Calculated properties

DFT-HSE06 gives triclinic ZnCdSi2SbP3 in P1 (at 4 GPa) (remark: without LO-TO splitting) a highest zone-center phonon of 513 cm-1.